Simulation summary

ZnLuGaSe2STe in P1 | HISS | electron effective mass: 0.44 m_e